Computed values

formula  space group  functional  unscreened Drude plasma energy [eV]  minimum unscreened plasma energy over polarizations [eV]  lowest bulk plasmon energy [eV]  negative of the ratio of the real to the imaginary part of the permittivity at 633 nm  solar absorptance of an opaque sample [%]  luminous transmittance of a 10 nm thick film [%]
hexagonal AuIn6Ge2  P-62m, No. 189  r2SCAN  5.95  5.85  12.23  0.97  20  11
orthorhombic AgSn  Cmcm, No. 63  r2SCAN  7.56  7.25  10.96  1.0  22  18